DFT results

According to r²SCAN, ordered In₀.₂Al₀.₈Sb₀.₂As₀.₈ in Imm2 has a longest distance from As to its first shell of neighbours of 2.624 Å.